DFT results

Calculations on Ge2ON2 in #36 with r²SCAN yield a hole polaron mass of 4.6 m_e.